Simulation summary

Compound	Space group	Functional	Result
C6H6N6O3	P21/m	r2SCAN+rVV10	number of 2p electrons per nitrogen atom in filled states 3.0; normalized first moment of the occupied N 2p projected density of states about the VBM -3.96 eV
half-Heusler TiPdSn	F-43m	r2SCAN	number of 3d electrons per titanium atom in filled states 2.8; normalized first moment of the occupied Ti 3d projected density of states about the VBM -1.57 eV; number of 4d electrons per palladium atom in filled states 9.2; normalized first moment of the occupied Pd 4d projected density of states about the VBM -4.01 eV; number of 5s electrons per tin atom in filled states 1.4; normalized first moment of the occupied Sn 5s projected density of states about the VBM -7.58 eV
C5H16CdCl2O9P2	P-1	r2SCAN+rVV10	number of 4d electrons per cadmium atom in filled states 10; normalized first moment of the occupied Cd 4d projected density of states about the VBM -5.51 eV; number of 1s electrons per hydrogen atom in filled states 0.6; normalized first moment of the occupied H 1s projected density of states about the VBM -4.64 eV; number of 2p electrons per carbon atom in filled states 3.0; normalized first moment of the occupied C 2p projected density of states about the VBM -3.98 eV
AgInSnSe4	Imma	r2SCAN+rVV10	number of 4d electrons per silver atom in filled states 9.8; normalized first moment of the occupied Ag 4d projected density of states about the VBM -3.21 eV; number of 5s electrons per indium atom in filled states 1.0; normalized first moment of the occupied In 5s projected density of states about the VBM -5.84 eV; number of 5p electrons per indium atom in filled states 1.6; number of 5s electrons per tin atom in filled states 1.3
Rb2Te4U	I4/mmm	r2SCAN+rVV10	number of 4p electrons per rubidium atom in filled states 6.0; Rb 4p-band center vs. EF (occupied states) -11.32 eV; number of 6d electrons per uranium atom in filled states 3.0; number of 5f electrons per uranium atom in filled states 2.9; U 5f-band center vs. EF (occupied states) -1.07 eV; number of 5s electrons per tellurium atom in filled states 1.7
InSn4Sr2Zn3	P-4m2	r2SCAN	number of 3d electrons per zinc atom in filled states 10; Zn 3d-band center vs. EF (occupied states) -7.89 eV; number of 5s electrons per indium atom in filled states 1.2; In 5s-band center vs. EF (occupied states) -6.38 eV; number of 5p electrons per indium atom in filled states 2.3; In 5p-band center vs. EF (occupied states) -4.24 eV
Eu2InNbO6	P21/c	r2SCAN	number of 5d electrons per europium atom in filled states 0.9; normalized first moment of the occupied Eu 5d projected density of states about the VBM -5.84 eV; number of 4f electrons per europium atom in filled states 6.8; normalized first moment of the occupied Eu 4f projected density of states about the VBM -0.17 eV; number of 5s electrons per indium atom in filled states 0.5; normalized first moment of the occupied In 5s projected density of states about the VBM -8.67 eV
C16H14N4S2	Pc	r2SCAN+rVV10	number of 3p electrons per sulfur atom in filled states 3.9; normalized first moment of the occupied S 3p projected density of states about the VBM -2.43 eV
SrCuPdF6	C2	r2SCAN+U	number of 3d electrons per copper atom in filled states 9.1; normalized first moment of the occupied Cu 3d projected density of states about the VBM -3.62 eV; number of 4d electrons per palladium atom in filled states 8.3; normalized first moment of the occupied Pd 4d projected density of states about the VBM -1.59 eV; number of 2p electrons per fluorine atom in filled states 5.7; normalized first moment of the occupied F 2p projected density of states about the VBM -3.67 eV
BiCd2CsKSb	P3m1	r2SCAN+rVV10	number of 6s electrons per bismuth atom in filled states 1.9; Bi 6s-band center vs. EF (occupied states) -10.48 eV; number of 6p electrons per bismuth atom in filled states 4.5; Bi 6p-band center vs. EF (occupied states) -1.61 eV; number of 5s electrons per antimony atom in filled states 1.8; Sb 5s-band center vs. EF (occupied states) -8.86 eV
AuMgPtZr	F-43m	r2SCAN	number of 4d electrons per zirconium atom in filled states 3.2; Zr 4d-band center vs. EF (occupied states) -2.90 eV; number of 5d electrons per platinum atom in filled states 9.1; Pt 5d-band center vs. EF (occupied states) -3.50 eV; number of 5d electrons per gold atom in filled states 9.6; Au 5d-band center vs. EF (occupied states) -5.38 eV
La2RuAgC	P4/mmm	r2SCAN	number of 4d electrons per silver atom in filled states 9.8; Ag 4d-band center vs. EF (occupied states) -4.95 eV; number of 2p electrons per carbon atom in filled states 3.2; C 2p-band center vs. EF (occupied states) -2.95 eV
Br6MgNaNp	P-31c	r2SCAN+U	number of 6d electrons per neptunium atom in filled states 1.7; number of 5f electrons per neptunium atom in filled states 4.2; normalized first moment of the occupied Np 5f projected density of states about the VBM -0.32 eV; number of 4p electrons per bromine atom in filled states 5.5; normalized first moment of the occupied Br 4p projected density of states about the VBM -2.45 eV
Cs3NaZn2H8	P-3m1	r2SCAN	number of 5p electrons per cesium atom in filled states 6.0; normalized first moment of the occupied Cs 5p projected density of states about the VBM -7.43 eV; number of 3d electrons per zinc atom in filled states 10; normalized first moment of the occupied Zn 3d projected density of states about the VBM -4.84 eV; number of 1s electrons per hydrogen atom in filled states 1.6; normalized first moment of the occupied H 1s projected density of states about the VBM -1.23 eV
Y3NiRh	P21/m	r2SCAN	number of 4d electrons per yttrium atom in filled states 2.0; Y 4d-band center vs. EF (occupied states) -2.00 eV; number of 3d electrons per nickel atom in filled states 8.9; Ni 3d-band center vs. EF (occupied states) -2.01 eV; number of 4d electrons per rhodium atom in filled states 8.4; Rh 4d-band center vs. EF (occupied states) -2.61 eV
Ti3NiAl2N	Fd-3m	r2SCAN	number of 2p electrons per nitrogen atom in filled states 4.1; N 2p-band center vs. EF (occupied states) -5.05 eV